Calculated properties

With r2SCAN+rVV10 with HSE06 band edges, we obtain for cubic CdS(110) covered by orthorhombic AlInN2(100) [wurtzite (11-20)] a valence offset (film less substrate) of -0.420 eV and a conduction offset (film less substrate) of -0.0155 eV.